- K3MnIn3Br8 (#166): hybrid DFT (HSE06) calculated lowest direct bandgap 3.71 eV